formula; space group; theory; remark; result
ordered ZnS₀.₈Se₀.₂; No. 160; DFT-LDA; doubtful: it includes the strain energy of another functional's geometry; energy of formation -0.84 eV per atom
Nb2TiWO8; Cm; DFT-LDA; -; density of states within about 0.4 eV of the Fermi level 0.327 states/eV per atom